compound  space group  method  result
Li2UW2O10  P-1, no. 2  r2SCAN  mean atomic volume 14.8 A^3/atom
LaCu2Si  P63/mmc, no. 194  r2SCAN  average vacancy-set energy 1.07 eV